DFT results

Compound  Symmetry  System  Functional  Result
Nb2LiKO6  R3, No. 146  -  LDA  computed direct gap E_g,dir 2.678 eV
Al2Mo3Nb3  R32, No. 155  (0001) plane strained biaxially by +1%  GGA-PBE  V/N 16.7 Å3/atom